First-principles data

Crystal	Symmetry	Method	Result	experiment
trigonal Ag₃IBr₂	P-3m1, No. 164	DFT-r2SCAN	shear modulus (Hill average) 10.79 GPa; Young's modulus (Hill average) 29.87 GPa; elastic constant C11 57.57 GPa; elastic constant C12 35.84 GPa; elastic constant C13 36.63 GPa	-
monoclinic Ca₂SnO₄ (calcium orthostannate)	P2₁/c, No. 14	DFT-PBEsol	shear modulus (Hill average) 22.11 GPa; Young's modulus (Hill average) 56.00 GPa; Poisson's ratio (Hill average) 0.267; longitudinal speed of sound in a polycrystal 4.097 km/s; transverse speed of sound in a polycrystal 2.311 km/s	-
CsTlPtCl3Br3	R3m	PET-MAD-S 1.6 (machine-learned potential)	shear modulus (Hill average) 5.63 GPa; Young's modulus (Hill average) 14.91 GPa; elastic constant C11 24.88 GPa; elastic constant C12 9.98 GPa; elastic constant C13 9.63 GPa; elastic constant C33 19.74 GPa	-
rhombohedral Li₂BiNbO₆	R-3, No. 148	MACE-MPA-0 (machine-learned potential)	shear modulus (Hill average) 68.13 GPa; Young's modulus (Hill average) 171.6 GPa; elastic constant C11 208.9 GPa; elastic constant C12 65.17 GPa; elastic constant C13 82.08 GPa; elastic constant C33 192.0 GPa	-
rhombohedral GaBP₂	R3m, No. 160	PET-OMAD-S (machine-learned potential)	shear modulus (Hill average) 65.10 GPa; Young's modulus (Hill average) 162.7 GPa; elastic constant C11 189.7 GPa; elastic constant C12 60.55 GPa; elastic constant C13 56.99 GPa; elastic constant C33 254.4 GPa	-
rhombohedral WCuAl₁₀	R-3, No. 148	EAM (force field)	shear modulus (Hill average) 27.73 GPa; Young's modulus (Hill average) 75.34 GPa; elastic constant C11 141.0 GPa; elastic constant C12 79.32 GPa; elastic constant C13 60.26 GPa; elastic constant C33 123.7 GPa	-
LiNbO3	P4/mbm	DFT (LDA)	shear modulus (Hill average) 104.4 GPa; Young's modulus (Hill average) 258.9 GPa; energy relative to the R3c structure 100.4 meV/atom; Poisson's ratio (Hill average) 0.240; longitudinal speed of sound in a polycrystal 8.273 km/s	LiNbO3 (R3c): shear modulus = 68 GPa, Young's modulus = 170 GPa, Poisson's ratio = 0.25; LiNbO3 (trigonal, R3c): longitudinal speed of sound = 6.672 km/s (single crystal, 298 K, Hill average of single-crystal constants, adiabatic, ultrasonic pulse)
Ni3Sn2Bi2	Cm	DFT (LDA)	shear modulus (Hill average) 42.39 GPa; Young's modulus (Hill average) 112.6 GPa; Poisson's ratio (Hill average) 0.329; longitudinal speed of sound in a polycrystal 3.938 km/s; transverse speed of sound in a polycrystal 1.990 km/s; elastic Debye temperature 251.5 K	-
rhombohedral SnAl₄	R-3m, No. 166	PET-OMat-S (machine-learned potential)	shear modulus (Hill average) 7.76 GPa; Young's modulus (Hill average) 22.28 GPa; elastic constant C11 86.85 GPa; elastic constant C12 53.45 GPa; elastic constant C13 41.41 GPa; elastic constant C33 79.65 GPa	-
orthorhombic YSc₂N₃	Immm, No. 71	PET-OMat-S (machine-learned potential)	shear modulus (Hill average) 133.8 GPa; Young's modulus (Hill average) 319.7 GPa	-
rhombohedral Ag₂Ni₃	R-3m, No. 166	EAM (force field)	shear modulus (Hill average) 37.59 GPa; Young's modulus (Hill average) 101.9 GPa; elastic constant C11 170.2 GPa; elastic constant C12 87.81 GPa; elastic constant C13 83.19 GPa; elastic constant C33 213.5 GPa	-
hexagonal PBr₃ (phosphorus tribromide)	P6₃, No. 173	rev-vdW-DF2	shear modulus (Hill average) 4.46 GPa; Young's modulus (Hill average) 11.19 GPa; elastic constant C11 14.43 GPa; elastic constant C12 3.47 GPa; elastic constant C13 5.68 GPa	-